Simulation summary

Mo₃B₂ [#127] / rev-vdW-DF2 (remark: not checked against measurements) / formation energy per atom -0.39 eV per atom
AlSb [F-43m], Sn on Al's site, charge +1, no free-carrier scattering, 1e20 defects/cm³ / r2SCAN + T-matrix and Boltzmann transport (remark: this method missed its lab check on dopants that give free carriers; the defect's scattering is probably a little low) / lattice thermal conductivity reduction at 300 K 51 % / increase in thermal resistivity at 300 K 16 m K/kW
the reaction CH3CNC* + O* → CH2CNC* + OH* on Rh(111) / rev-vdW-DF2 / TS C···H distance (bond cleavage) 1.45 Å / length of the forming H-O bond in the transition state 1.20 Å / ν‡ (magnitude of the imaginary frequency, fixed slab) 1348 cm^-1 / Bader charge on the adsorbate in the transition state (net) -1.04 e / E_ZPE(TS) − E_ZPE(IS) -0.15 eV
β-Si₃N₄(0001) with 6.0 NH₂ and 6.0 NH per nm², after replacing 0.7 NH₂ per nm² by Br, reaction NH2(surface) + HBr(g) → Br(surface) + NH3(g), 1.50 nm² cell / RPBE//r2SCAN+rVV10 (remark: not checked against measurements) / avg. reaction energy, zero to current coverage -0.41 eV
amorphous 2:1:3 indium-gallium-zinc oxide, O atom (bonded to 2 In and 1 Zn; 3.03 Å from the defect) at an O vacancy holding two H (charge +2; as one H on metal and a hydroxyl; the missing O was bonded to 1 In and 2 Zn; nearest metals Zn at 1.9 Å, In at 2.2 Å, Zn at 2.4 Å, In at 3.1 Å and Zn at 3.6 Å) / r²SCAN (remark: such values missed their lab check; a learned potential made the glass) / ¹⁷O quadrupole coupling C_Q (eQV_zz/h) 5.84 MHz / quadrupolar asymmetry 0.20
sphalerite-structure AlN:(Mg,Mo) with 25 at.% Mg and 8.33 at.% Mo relative to all cations, stress-free, one quasi-random Al32Mg12Mo4N48 cell / r²SCAN (remark: not checked against measurements) / lattice constant a 4.484 Å
GaN in the NaCl (B1) structure containing 50% lutetium on the metal sites, stress-free, one quasi-random Ga24Lu24N48 cell / PBEsol (remark: not checked against measurements) / lattice constant a 4.543 Å
amorphous SiO₂ with 4.1 OH/nm², reaction [C5H9O2]* + MoO2Cl2 → Cl* + [C5H9O2]MoO2Cl at a full inhibitor layer of pivalic acid (bound by tBuCOOH + OH* → C5H9O2* + H2O; 2.8 per nm²), 1.45 nm² cell, gas at 10 Pa / transition-state theory on ωB97M-V//r2SCAN+rVV10 (remark: not checked against measurements; one patch of a glass that a learned potential made; the slab has a lower form; with estimated vibrations) / log k (base 10, k in s⁻¹) for the surface reaction from the adsorbed state at 400 °C -0.5
TiSi2 [Fddd], Cl trapped at a vacancy of Si, Cl next to 5 Ti and 9 Si, including the vacancy's formation, Cl taken from Cl2 gas, removed Si referred to the pure element / PBEsol on rescaled r2SCAN geometries (remark: not checked against measurements) / solution energy without ZPE correction 1.08 eV / impurity solution energy after r2SCAN zero-point correction 1.11 eV
RuCl₄(ad) + Al(N(CH₃)₂)2(ad) → RuCl₃(ad) + Al(N(CH₃)₂)2Cl(ad) on RuAl(100) (Al-terminated) / harmonic transition-state theory on rev-vdW-DF2 (remark: this method missed its lab check on barriers; close to its periodic image, so may depend on the cell's size) / log10 of the forward rate constant in s⁻¹ at 200 °C, per site at unit coverages 11.6 / log10 of the forward rate constant in s⁻¹ at 300 °C, per site at unit coverages 11.7 / log10 of the forward rate constant in s⁻¹ at 400 °C, per site at unit coverages 11.9
initially clean asymmetric-dimer Si(100)-p(2×2) with Cl added to a coverage of 13.5 × 10¹⁴ atoms/cm², recoil ejection of Cl from the surface, kick along the outward normal to the Cl atom, which has 1 Cl-Si bond to the surface and is outermost, 1.18 nm² cell at 0 K / PBEsol on r2SCAN geometries (remark: the same calculation in r2SCAN missed its lab check on differences between elements' cohesive energies) / unrelaxed removal energy of neutral Cl (all atoms fixed) 4.61 eV
reactant complex of the gas-phase abstraction Ru(C2H5)Cp(CO)2 + NH2 → Ru(CH3CH)Cp(CO)2 + NH3, doublet / ωB97X-D3(BJ) / length of the C–H bond that is cleaved in the reaction 1.10 Å / Mayer bond order of the reaction's scissile C–H bond 0.93 / d(N–H) for the bond formed by the reaction 3.06 Å / Mayer bond order for the nitrogen–hydrogen bond established in the course of the reaction 0.00
antiparallel bilayer of CdI2-type CaCl2 on InSe sliding from AbbA BaC to AbbA CbA stacking, sites lettered from the bottom, anions in capitals, strained to a common lattice / HSE06-D3(BJ) on r2SCAN+rVV10 geometries (remark: not checked against measurements) / change in the electrostatic potential step (top vacuum minus bottom vacuum) 62.9 mV / switchable P_2D (half the absolute change in vertical dipole per area) 0.278 pC/m
SH⁻ + BBr₂ fragmentation channel in DEA to gaseous BBr₂(SH) / B2GP-PLYP-D3(BJ)//ωB97X-D3(BJ) (remark: not checked against measurements) / thermochemical threshold at 0 K 2.22 eV
amorphous 1:2:1 indium-gallium-zinc oxide, O atom (bonded to 2 In and 2 Zn; 3.28 Å from the defect) at an O vacancy holding one H (charge +1; as H on metal; the missing O was bonded to 1 In, 2 Ga and 1 Zn; nearest metals Zn at 1.9 Å, In at 2.0 Å, Ga at 2.4 Å, Ga at 2.9 Å and Ga at 3.2 Å) / LAK on r2SCAN geometries (remark: such values missed their lab check; a learned potential made the glass; includes a lasting rearrangement of the glass) / ¹⁷O quadrupole coupling C_Q (eQV_zz/h) -2.41 MHz
proton bound to O at the 180° domain wall on (100) in tetragonal PbTiO3, with a and b clamped to SrTiO3, charge +1, defect at (0, 0.5, 0.5) of the non-polar parent's cell, one defect per 65 Å² of wall / HSE06 on r2SCAN+rVV10 geometries (remark: not checked against measurements; uncorrected for its images' field, which can attract the wall) / Eb to the domain wall (positive if attractive) 0.221 eV / magnitude of ΔE between the domains on either side of the wall 0.007 eV
polar orthorhombic (Pca21) HfO2, (111) film at -3% biaxial strain, uniform polarization reversal through the tetragonal structure / HSE06 on r2SCAN+rVV10 geometries (remark: the tetragonal structure is distorted) / calculated bandgap energy (at the transition state) 6.37 eV
amorphous 2:2:1 indium-gallium-zinc oxide, O atom (bonded to 2 In and 1 Ga; 3.26 Å from the defect) at interstitial H (charge +1; as a hydroxyl; nearest metals In at 2.3 Å, Ga at 2.6 Å, In at 2.6 Å, In at 2.7 Å and Ga at 2.9 Å) / r²SCAN (remark: such values missed their lab check; a learned potential made the glass) / ¹⁷O quadrupole coupling C_Q (eQV_zz/h) 5.64 MHz / quadrupolar asymmetry 0.23
amorphous 1:1:2 indium-gallium-zinc oxide, O atom (bonded to 1 In and 3 Zn; 3.59 Å from the defect) at an O vacancy holding one H (charge +1; as H on metal; the missing O was bonded to 1 In, 1 Ga and 2 Zn; nearest metals Zn at 1.9 Å, Ga at 1.9 Å, In at 2.2 Å, Zn at 2.4 Å and In at 3.4 Å) / HSE06 on r2SCAN geometries (remark: such values missed their lab check; a learned potential made the glass) / ¹⁷O quadrupole coupling C_Q (eQV_zz/h) 1.78 MHz
Gd-doped wurtzite Al₀.₇₅Sc₀.₂₅N with Gd on 16.7% of cation sites, stress-free, one quasi-random Al28Sc12Gd8N48 cell, uniform polarization reversal through the layered hexagonal structure / LDA (remark: not checked against measurements) / energy barrier to polarisation reversal, ΔEb 99.3 meV per formula unit / energy of the polarization-reversed state with respect to the starting state, for a fixed dopant arrangement -2.1 meV per formula unit
ordered inverse spinel Zn₂SnO₄ [#91], interstitial Cl atom (Clᵢ) / HSE06 (remark: a lower state may be missing; the host's gap may be too narrow; this method missed its lab check) / E(1+/1-) - E_VBM 2.81 eV / E_CBM - E(1+/1-) 0.52 eV
non-crystalline Ga-Zn oxide of metal composition Ga:Zn = 1:2, O atom (bonded to 1 Ga and 2 Zn; 2.90 Å from the defect) at an O vacancy holding one H (charge -1; as H on metal; the missing O was bonded to 2 Ga and 1 Zn; nearest metals Ga at 1.6 Å, Ga at 1.7 Å, Zn at 2.1 Å, Zn at 2.6 Å and Zn at 3.5 Å) / HSE06 on r2SCAN geometries (remark: such values missed their lab check; a learned potential made the glass; metals trap two of the electrons, and in HSE06 such forms are almost never as stable as charge +1) / ¹⁷O quadrupole coupling C_Q (eQV_zz/h) 4.76 MHz
gaseous AlCl2(OPh)⁻, doublet, anion of: dichloro(phenoxo)aluminium / ωB97X-D3(BJ) / ZPVE 2.664 eV
(111)-oriented TiN with O on every N site of the next growth layer and H attached to one of every three such O atoms, C atom (in C5H14AlO; bonded to 3 H and C; one of 2 alike) of reacted AlMe2(OiPr) (turned into C5H14AlO (with H from the slab, on O)), coverage 1.08 per nm² / r2SCAN on r2SCAN+rVV10 geometries (remark: an idealized termination; other products may be lower) / ground-state q_Bader(C) 0.02 e / range (max − min) of C 1s shifts over like atoms in the initial-state approximation 0.08 eV
Si adatom on the Pd-terminated (101̄1) surface of Fe₂P-type Pd₂Si, ideal cut, lowest-energy termination / r²SCAN (remark: not checked against measurements; the vibrations may not be converged with the k-points; the crystal distorts easily, so it may depend on the cell; may be far off, as the crystal is nearly unstable; the path runs obliquely to this direction) / effective attempt frequency ν* (Vineyard) for migration across [010] 5.6 THz
atomic F adsorbed on θ-TaN(0001), with a full layer of NH in the places of the next N, coverage 1.12 per nm² / rev-vdW-DF2 (remark: an idealized termination; at best metastable, as a reacted form is lower in r2SCAN+rVV10; a bond of the surface opens) / length of the shortest adsorbate-to-surface F-Ta bond 1.94 Å
amorphous 2:1:2 indium-gallium-zinc oxide, 11 non-hydroxyl O atoms (those within 4 Å of the defect) at interstitial H (charge +1; as a hydroxyl; nearest metals In at 2.6 Å, Zn at 2.7 Å, In at 2.7 Å, In at 2.7 Å and In at 2.8 Å) / r²SCAN (remark: not checked against measurements; a learned potential made the glass; without the cell's charged background, about 0.2 eV higher per unit of positive charge) / mean O 1s binding energy shift in the initial-state approximation, relative to the same atoms without the defect 0.13 eV
p(2×2) asymmetric-dimer reconstruction of clean Ge(100), O atom (bonded to Mo) of intact adsorbed MoO2Cl2, coverage 0.78 per nm² / r2SCAN ΔSCF on r2SCAN+rVV10 geometries (remark: not checked against measurements) / initial-state term of ΔEB(O 1s) relative to O attached to Mo in MoO₂Cl₂ gas -0.15 eV
marcasite-type CuSe₂, r2SCAN structure, axes c < a < b / PBEsol / product of bulk resistivity and electron mean free path for current along a, with constant mean free path 11.3 ×10⁻¹⁶ Ω m² / product of bulk resistivity and electron mean free path for current along b, with constant mean free path 15.7 ×10⁻¹⁶ Ω m² / ρλ along the c axis at constant λ 14.0 ×10⁻¹⁶ Ω m² / ρ·λ (constant-MFP model, with ρ taken as 3/Tr σ) 13.4 ×10⁻¹⁶ Ω m²
amorphous 4:2:3 indium-gallium-zinc oxide, hydroxyl's O at interstitial H (charge +1) / r2SCAN ΔSCF (remark: a learned potential made the glass; without the cell's charged background, about 0.2 eV higher per unit of positive charge; some sites aren't minima in HSE06; some sites include a lasting rearrangement of the glass) / O 1s ⟨ΔEb⟩ over 23 sites (zero at the mean O binding energy of the film without defects) 1.37 eV / lowest of 23 site-resolved oxygen 1s binding-energy shifts, with the oxygen mean in the defect-free film taken as zero 0.64 eV / shift in O 1s core-electron binding energy (ΔCEBE) from the O average of the film without defects, maximum of 23 sites 1.94 eV / average O 1s binding energy of the 6 sites bonded to 2 In and 1 Zn minus the average for O in the defect-free film 1.32 eV / average O 1s chemical shift for oxygen bonded to 3 In (3 sites, relative to the mean oxygen binding energy in the defect-free film) 1.50 eV / average O 1s binding energy of the 6 sites bonded to 1 In and 2 Zn minus the average for O in the defect-free film 1.58 eV
reaction RhH(CO)₄(g) + SiH₄(g) → Rh(SiH₃)(CO)₄(g) + H₂(g) / ωB97M-V//ωB97X-D3(BJ) / Eckart tunneling coefficient of the highest-lying transition state at 100 °C 3.6 / Eckart tunneling coefficient of the highest-lying transition state at 200 °C 2.1 / Eckart tunneling coefficient of the highest-lying transition state at 300 °C 1.6 / Eckart tunneling coefficient of the highest-lying transition state at 400 °C 1.4
4H-SiC [P63mc], interstitial Pd / r2SCAN with HSE06 band edges (remark: a lower state may be missing) / zero-phonon energy for electron capture at a centre of charge +1 2.03 eV / E_rel (e⁻ capture at q = +1) 0.42 eV / avg. phonon energy (e⁻ capture at q = +1) 69 meV / lower-bound Huang-Rhys factor for capture of an electron by the defect with charge +1 6.1 / classical electron capture barrier for charge state +1 1.53 eV / emission FWHM at 300 K for electron capture in charge state +1 0.43 eV